Ta2Ru2VN5 (P-6m2) / PBEsol / mean density of states in a window of roughly ±0.2 eV centred on E_F: 0.633 states/eV per atom
cubic PdGe (palladium monogermanide) (P2_13), at 10 GPa / vdW-DF3-opt2 / mean density of states in a window of roughly ±0.2 eV centred on E_F: 0.314 states/eV per atom
CaAg4P2 (Cmmm), +0.8% biaxial strain in the (001) plane / HSE06 / mean density of states in a window of roughly ±0.2 eV centred on E_F: 0.196 states/eV per atom / strain energy per atom: 1.077 meV atom⁻¹ / half-trace of the in-plane stress tensor (compression negative): 1.077 GPa
trigonal ZnLaNi2As2 (P-3m1) / HISS / mean density of states in a window of roughly ±0.2 eV centred on E_F: 0.389 states/eV per atom